Computed values

When a film of TiO₂(112) (I4₁/amd) on Sr₃Ti₂O₇(001) is calculated with r²SCAN+rVV10, the work of separation is 0.854 J m⁻², the shortest interfacial contact distance is 2.42 Å and the interface dipole (ID) is 1.83 eV.
When a film of hexagonal CuAlO₂(101̄0) on SiGe(110) is calculated with r²SCAN+rVV10, the work of separation is 1.05 J m⁻², the shortest interfacial contact distance is 1.76 Å and the interface dipole (ID) is -0.641 eV.
We ran r²SCAN+rVV10 on V(110) on TiO2(101) (anatase structure) (remark: this method failed a lab check: a work of adhesion's change between two substrates) and found that its work of separation is 2.68 J m⁻², its work of adhesion (lesser of the work of separation and twice the metal surface energy) is 2.68 J m⁻² and its equilibrium contact angle is 94.8 deg.
We ran r²SCAN+rVV10 on a film of InAs(110) on Te(101̄0) and found that its work of separation is 0.538 J m⁻², its shortest interfacial contact distance is 2.67 Å and its interface dipole (ID) is -0.0712 eV.
We ran r²SCAN+rVV10 on Pnnm CuSe2(010) on R-3c Al2O3(01-12) (remark: this method failed a lab check: work of separation) and found that its work of separation is 0.434 J m⁻².
We ran r²SCAN+rVV10 on a film of Y₄C₅(110) on NaH(100) (remark: this method failed a lab check: work of separation) and found that its work of separation is 0.804 J m⁻².
We ran r²SCAN+rVV10 on a film of LiCl(100) on MgO(100) and found that its work of separation is 0.325 J m⁻², its shortest interfacial contact distance is 2.01 Å and its interface dipole (ID) is 0.531 eV.
We ran r²SCAN+rVV10 on a film of Al(111) on CaMg₂As₂(0001) (remark: this method failed a lab check: work of separation) and found that its work of separation is 0.851 J m⁻².
When a film of ZrMo₂O₈(111̄) on Sr₃SiO₅(110) is calculated with r²SCAN+rVV10, the work of separation is 1.60 J m⁻², the shortest interfacial contact distance is 1.78 Å and the interface dipole (ID) is 2.95 eV.
We ran r²SCAN+rVV10 on a film of PbSe(110) on rhombohedral GeTe(112̄0), fit 2 and found that its work of separation is 0.416 J m⁻², its shortest interfacial contact distance is 2.56 Å and its interface dipole (ID) is -0.327 eV.
When a film of Mg₃Sb₂(101̄1) on La₂O₂S(0001) is calculated with r²SCAN+rVV10, the work of separation is 0.719 J m⁻², the shortest interfacial contact distance is 1.97 Å and the interface dipole (ID) is 0.823 eV.
When the Ta-terminated Ta₂N(0001) (ε-Fe2N type)/Ta(110) interface is calculated with r²SCAN+rVV10, the work of separation is 5.89 J m⁻², the work of adhesion (lesser of the work of separation and twice the metal surface energy) is 5.72 J m⁻², the equilibrium contact angle is 0 deg and the interface spacing is 2.35 Å.